Computed values

We ran r2SCAN on a (111) slab of MgCu2-type CeOs₂ and found that its surface energy is 2.08 J m⁻².

We ran r2SCAN on monoclinic Ag₅CuPt₂O₈ (P2/m, no. 10) and found that its magnetization M is 0.02 Bohr magnetons per atom.

We ran r2SCAN+rVV10 on trigonal LiSnTa₂S₄ (P3̄m1, no. 164) and found that its ΔEf is -1.17 eV atom⁻¹.

We ran r2SCAN on orthorhombic ordered Cs₀.₂Rb₀.₈Br (Cmcm, no. 63) and found that its volumetric mass density is 3.27 g cm⁻³, its energy relative to competing phases is 19 meV atom⁻¹ and its atomization energy per atom is 3.01 eV atom⁻¹.